First-principles data

Crystal; Symmetry; Method; Result
cesium copper aluminum bromide CsCuAl2Br8; No. 147; r2SCAN + SOC; "spin splitting ΔEVB 0.00 meV; valence-band spin-splitting strength αv 0.00 eV Å; conduction-electron spin splitting 0.00 meV; spin-splitting coefficient α for conduction electrons 0.00 eV Å"
AcTeF; No. 187; r2SCAN + SOC; "spin splitting ΔEVB 1 meV; valence-band spin-splitting strength αv 0.06 eV Å; conduction-electron spin splitting 0.00 meV"
Ga2TeS2; No. 9; r2SCAN + SOC; "spin splitting ΔEVB 65 meV; conduction-electron spin splitting 30 meV; spin-splitting coefficient α for conduction electrons 0.75 eV Å"
cesium potassium sulfide CsK3S2; No. 115; r2SCAN + SOC; "spin splitting ΔEVB 0.00 meV; valence-band spin-splitting strength αv 0.09 eV Å; conduction-electron spin splitting 0.00 meV"
YNaSi2O6; No. 14; r2SCAN + SOC; "spin splitting ΔEVB 0.00 meV; valence-band spin-splitting strength αv 0.00 eV Å; conduction-electron spin splitting 0.00 meV; spin-splitting coefficient α for conduction electrons 0.00 eV Å"
Y2O2Se; P63/mmc; r2SCAN + SOC; "spin splitting ΔEVB 0.00 meV; valence-band spin-splitting strength αv 0.00 eV Å; conduction-electron spin splitting 0.00 meV; spin-splitting coefficient α for conduction electrons 0.00 eV Å"
Nb3SI3Br3Cl; No. 156; r2SCAN + SOC; "spin splitting ΔEVB 41 meV; valence-band spin-splitting strength αv 0.15 eV Å; conduction-electron spin splitting 0.00 meV"
C11H8N4O7; No. 2; r2SCAN + SOC; "spin splitting ΔEVB 0.00 meV; valence-band spin-splitting strength αv 0.00 eV Å; conduction-electron spin splitting 0.00 meV; spin-splitting coefficient α for conduction electrons 0.00 eV Å"
lithium barium germanide LiBa2Ge3; No. 70; r2SCAN + SOC; "spin splitting ΔEVB 0.00 meV; valence-band spin-splitting strength αv 0.00 eV Å; conduction-electron spin splitting 0.00 meV; spin-splitting coefficient α for conduction electrons 0.00 eV Å"
sodium magnesium zirconium selenide Na2MgZr2Se6; No. 12; r2SCAN + SOC; "spin splitting ΔEVB 0.00 meV; valence-band spin-splitting strength αv 0.00 eV Å; conduction-electron spin splitting 0.00 meV; spin-splitting coefficient α for conduction electrons 0.00 eV Å"
IBrCl; No. 1; r2SCAN + SOC; "spin splitting ΔEVB 35 meV; valence-band spin-splitting strength αv 0.30 eV Å; conduction-electron spin splitting 37 meV; spin-splitting coefficient α for conduction electrons 0.20 eV Å"
CH8BN; No. 62; r2SCAN + SOC; "spin splitting ΔEVB 0.00 meV; valence-band spin-splitting strength αv 0.00 eV Å; conduction-electron spin splitting 0.00 meV; spin-splitting coefficient α for conduction electrons 0.00 eV Å"